First-principles data

LC-ωPBE-D3(BJ)/SMD//B3LYP-D4 predicts that the rupture of the Si–N linkage upon HF₂⁻ attack on Si(NHSiH₃)₂(NH₂)–NHSiH₃ (a molecular model of silicon nitride) in aqueous media (3 additional explicit water molecules, 1 M etchant, associative mechanism) (remark: this method missed its lab check; in ωB97M-V/SMD it lies below a neighboring minimum, so is no barrier from that side) has a Gibbs energy ΔG of transition state 3 (hydrogen transfer step) with respect to infinitely separated reactants at 25 °C of 44.0 kJ mol⁻¹. PBE0-D3(BJ)/SMD//B3LYP-D4 gives the rupture of the Si–N linkage upon HF₂⁻ attack on Si(NH₂)(OH)₂–N(SiH₃)₂ (a molecular model of silicon nitride) in aqueous media (3 additional explicit water molecules, 1 M etchant, associative mechanism) (remark: this method missed its lab check; in ωB97M-V/SMD it lies below a neighboring minimum, so is no barrier from that side) a Gibbs energy ΔG of transition state 3 (hydrogen transfer step) with respect to infinitely separated reactants at 25 °C of 35.8 kJ mol⁻¹.